{"formula": "pristine Rh(111)", "case": "surface Rh atom (bonded to 9 Rh, and to O and C of the adsorbate; level with the adsorbate-free surface's top heavy atom) beside reacted W(CO)6 (split into C4O4W (on Rh) and 2 × CO (on Rh)), adsorbed at an areal density of 1.01/nm²", "xc": "r2SCAN ΔSCF on r2SCAN+rVV10 geometries", "remark": "its lab check passed, but had no case like this; other products may be lower", "BE(Rh 3d5/2) relative to the Fermi edge with single-line experimental calibration [eV]": 307.11, "Rh 3d5/2 binding energy shift relative to the substrate peak [eV]": -0.11, "initial-state term of ΔE_B(Rh 3d5/2) relative to the substrate line [eV]": -0.21, "final-state contribution to the Rh 3d5/2 core-level shift relative to the substrate peak [eV]": 0.10}